We ran optB88-vdW on rev-vdW-DF2 geometries on an ordered monolayer of the amine C8H19N (R-NH2 → RNH2*, R = octyl) on bare La2O3(0001) in its hexagonal polymorph (remark: not checked against measurements; a small difference, which magnifies errors) and found that its reaction energy per added molecule (on going from 2.99 to 3.74 per nm², negative if favourable) is -1.8 eV and its reaction energy per added molecule (on going from 3.74 to 4.99 per nm², negative if favourable) is -0.5 eV.
When an ordered monolayer of the phosphonic acid C10H6F17O3P (R-PO(OH)2 → RPO3* + H2, R = 1H,1H,2H,2H-perfluorodecyl) on pristine (111) facet of Au is calculated with BEEF-vdW on rev-vdW-DF2 geometries (remark: not checked against measurements; without the herringbone reconstruction; a small difference, which magnifies errors), the reaction energy per added molecule (on going from 2.29 to 2.75 per nm², negative if favourable) is 0.4 eV and the reaction energy per added molecule (on going from 2.75 to 3.43 per nm², negative if favourable) is 0.7 eV.
We ran rev-vdW-DF2 on an ordered monolayer of the alkene C20H40 (Ge-H* + R-CH=CH2 → Ge-CH2CH2R*, R = octadecyl) on Ge(111), with one H on each top Ge atom (remark: not checked against measurements; a small difference, which magnifies errors) and found that its reaction energy per added molecule (on going from 3.61 to 4.81 per nm², negative if favourable) is -3.0 eV.
We ran optB88-vdW on rev-vdW-DF2 geometries on an ordered monolayer of the carboxylic acid C19H38O2 (R-COOH → RCOO* + ½ H2, R = octadecyl) on pristine (111) facet of Al (remark: not checked against measurements; a thicker slab binds a little more weakly; a small difference, which magnifies errors) and found that its reaction energy per added molecule (on going from 3.63 to 4.15 per nm², negative if favourable) is -4.8 eV and its reaction energy per added molecule (on going from 4.15 to 4.84 per nm², negative if favourable) is -3.4 eV.
We ran r2SCAN+rVV10 on rev-vdW-DF2 geometries on an ordered monolayer of the sulfonic acid C4H10O3S (R-SO3H → RSO3* + H*, R = butyl, H* on a surface anion) on clean β-Ga2O3 (010) surface (remark: not checked against measurements; the uncoated surface has a lower, rebuilt form; a small difference, which magnifies errors) and found that its reaction energy per added molecule (on going from 1.46 to 2.91 per nm², negative if favourable) is -3.0 eV and its reaction energy per added molecule (on going from 2.91 to 4.37 per nm², negative if favourable) is -2.8 eV.
We ran r2SCAN+rVV10 on rev-vdW-DF2 geometries on an ordered monolayer of the carboxylic acid C8H8O2 (R-COOH → RCOO* + H*, R = benzyl, H* on a surface anion) on clean (001) surface of monoclinic HfO2 (remark: not checked against measurements; the surface may rebuild to a lower form; a small difference, which magnifies errors; at one density or more, includes a rearrangement of the surface) and found that its reaction energy per added molecule (on going from 2.53 to 3.79 per nm², negative if favourable) is -2.5 eV.
We ran r2SCAN+rVV10 on rev-vdW-DF2 geometries on an ordered monolayer of C6H6O (R-OH → RO* + H*, R = phenyl, H* on a surface anion) on clean (001) surface of monoclinic ZrO2 (remark: not checked against measurements; the surface may rebuild to a lower form; a small difference, which magnifies errors) and found that its reaction energy per added molecule (on going from 2.48 to 3.73 per nm², negative if favourable) is -2.2 eV.
When an ordered monolayer of the sulfonic acid C18H38O3S (R-SO3H → RSO3* + H*, R = octadecyl, H* on a surface anion) on bare GaN(10-10) is calculated with optB88-vdW on rev-vdW-DF2 geometries (remark: not checked against measurements; a small difference, which magnifies errors), the reaction energy per added molecule (on going from 2.43 to 3.04 per nm², negative if favourable) is -6.1 eV and the reaction energy per added molecule (on going from 3.04 to 4.06 per nm², negative if favourable) is -5.1 eV.
We ran r2SCAN+rVV10 on rev-vdW-DF2 geometries on an ordered monolayer of the phosphonic acid C8H19O3P (R-PO(OH)2 → RPO3H* + ½ H2, R = octyl) on bare WC(0001), ending in W (remark: not checked against measurements; a small difference, which magnifies errors) and found that its reaction energy per added molecule (on going from 3.42 to 3.90 per nm², negative if favourable) is -4.3 eV and its reaction energy per added molecule (on going from 3.90 to 4.55 per nm², negative if favourable) is -5.1 eV.
We ran BEEF-vdW on rev-vdW-DF2 geometries on an ordered monolayer of the carboxylic acid C9H18O2 (R-COOH → RCOO* + ½ H2, R = octyl) on bare Nb(110) (remark: not checked against measurements; a small difference, which magnifies errors; at one density or more, a carboxylate has bent over, and binds through its carbon too) and found that its reaction energy per added molecule (on going from 3.72 to 4.34 per nm², negative if favourable) is -2.7 eV and its reaction energy per added molecule (on going from 4.34 to 5.21 per nm², negative if favourable) is -2.2 eV.
We ran r2SCAN+rVV10 on rev-vdW-DF2 geometries on an ordered monolayer of the amine C8H19N (R-NH2 → RNH2*, R = octyl) on pristine (111) facet of Rh (remark: not checked against measurements; a small difference, which magnifies errors) and found that its reaction energy per added molecule (on going from 4.02 to 4.60 per nm², negative if favourable) is -0.7 eV and its reaction energy per added molecule (on going from 4.60 to 5.36 per nm², negative if favourable) is -1.1 eV.
When an ordered monolayer of the carboxylic acid C7H6O2 (R-COOH → RCOO* + H*, R = phenyl, H* on a surface anion) on wurtzite ZnO, clean (10-10) surface is calculated with optB88-vdW on rev-vdW-DF2 geometries (remark: not checked against measurements; a small difference, which magnifies errors), the reaction energy per added molecule (on going from 2.39 to 2.98 per nm², negative if favourable) is -3.2 eV and the reaction energy per added molecule (on going from 2.98 to 3.98 per nm², negative if favourable) is -1.8 eV.
We ran optB88-vdW on rev-vdW-DF2 geometries on an ordered monolayer of the carboxylic acid C13H23F3O2 (R-COOH → RCOO* + ½ H2, R = 12,12,12-trifluorododecyl) on pristine NiAl(110) (remark: not checked against measurements; a small difference, which magnifies errors) and found that its reaction energy per added molecule (on going from 2.89 to 3.46 per nm², negative if favourable) is -3.1 eV and its reaction energy per added molecule (on going from 3.46 to 4.33 per nm², negative if favourable) is -3.4 eV.
When an ordered monolayer of the phosphonic acid C12H27O3P (R-PO(OH)2 → RPO3H* + ½ H2, R = dodecyl) on bare CoSi2(111), ending in a Si-Co-Si trilayer is calculated with r2SCAN+rVV10 on rev-vdW-DF2 geometries (remark: not checked against measurements; a small difference, which magnifies errors; at one density or more, a proton has passed between the heads, so the equation gives their average form; at one density or more, includes a rearrangement of the surface), the reaction energy per added molecule (on going from 3.28 to 4.10 per nm², negative if favourable) is -4.6 eV.
We ran optB88-vdW on rev-vdW-DF2 geometries on an ordered monolayer of the alcohol C12H26O (R-OH → RO* + H*, R = dodecyl, H* on a surface anion) on pristine RuO2(110) (remark: not checked against measurements; r2SCAN+rVV10's magnetism here may be an artefact; a small difference, which magnifies errors; at one density or more, without spin, though the layer may be magnetic) and found that its reaction energy per added molecule (on going from 2.55 to 3.40 per nm², negative if favourable) is -2.5 eV.
When an ordered monolayer of the carboxylic acid C5H10O2 (R-COOH → RCOO* + H*, R = butyl, H* on a surface anion) on adsorbate-free rutile-type SnO2(110) is calculated with optB88-vdW on rev-vdW-DF2 geometries (remark: not checked against measurements; sensitive to the slab's thickness; a small difference, which magnifies errors), the reaction energy per added molecule (on going from 2.33 to 3.11 per nm², negative if favourable) is -2.3 eV.
We ran BEEF-vdW on rev-vdW-DF2 geometries on an ordered monolayer of the amine C4H11N (R-NH2 → RNH2*, R = butyl) on adsorbate-free rutile-type GeO2(110) (remark: not checked against measurements; sensitive to the slab's thickness; a small difference, which magnifies errors) and found that its reaction energy per added molecule (on going from 2.80 to 3.74 per nm², negative if favourable) is -0.5 eV.
We ran rev-vdW-DF2 on an ordered monolayer of the carboxylic acid C12H22O2 (R-COOH → RCOO* + ½ H2, R = undec-10-enyl) on bare Pt(111) (remark: not checked against measurements; a small difference, which magnifies errors) and found that its reaction energy per added molecule (on going from 3.75 to 4.28 per nm², negative if favourable) is -1.4 eV and its reaction energy per added molecule (on going from 4.28 to 5.00 per nm², negative if favourable) is -0.9 eV.
When an ordered monolayer of the phosphonic acid C11H25O3P (R-PO(OH)2 → RPO3H* + ½ H2, R = undecyl) on pristine (111) facet of Ni is calculated with BEEF-vdW on rev-vdW-DF2 geometries (remark: not checked against measurements; a small difference, which magnifies errors), the reaction energy per added molecule (on going from 3.21 to 3.85 per nm², negative if favourable) is -0.4 eV and the reaction energy per added molecule (on going from 3.85 to 4.81 per nm², negative if favourable) is -3.1 eV.